Computed values

Calculations on W on Hf's site in HfZrO4 (Pc) (polar orthorhombic phase, Hf and Zr in alternate (001) planes, charge -1, spin 3/2, about C1 symmetry, nucleus: Zr with 7 O at 2.05 to 2.29 Å, 3.42 Å from the atom with the most spin) with PBEsol on HSE06 geometries (remark: hardly checked against measurements for such a metal; the isotropic part lacks core polarization) yield a b(⁹¹Zr) (axial hf coupling, A∥ = a + 2b) of -0.31 MHz. With r2SCAN on HSE06 geometries, we obtain for the F_O-P_Si complex in zircon-type ZrSiO₄ (charge +1, spin 1/2, about Cs symmetry, nucleus: Zr with 7 O at 2.11 to 2.27 Å and 1 F at 2.23 Å, 3.53 Å from the atom with the most spin) (remark: this charge is never the stable one; the isotropic part lacks core polarization; in a test radical the isotropic part was over 25% off the all-electron value) a b(⁹¹Zr) (axial hf coupling, A∥ = a + 2b) of -1.92 MHz. Calculations on the F_O-Y_Zr complex in monoclinic zirconium dioxide (charge +1, spin 1/2, on the O site with 3 Zr at a mean 2.09 Å, about C1 symmetry, nucleus: Zr with 7 O at 2.06 to 2.27 Å, 4.3 Å from the atom with the most spin) with r2SCAN on HSE06 geometries (remark: the isotropic part lacks core polarization; in a test radical the isotropic part was over 25% off the all-electron value) yield a b(⁹¹Zr) (axial hf coupling, A∥ = a + 2b) of -0.53 MHz.